DFT results

crystal; symmetry; system; theory; remark; charge-state transition level (2+/3+) referenced to the VBM [eV]; charge-state transition level (2+/3+) under the CBM [eV]; charge-state transition level (+/2+) referenced to the VBM [eV]; charge-state transition level (+/2+) under the CBM [eV]
monoclinic HfO2; P21/c; interstitial Au; DD-RSH-CAM; "a lower state may be missing; spin-orbit coupling matters here, and is left out; the carriers may be the host's own; less sure for a partly filled d or f shell; a charge may not be stable; this method missed its lab check"; 2.72; 4.06; 2.80; 3.98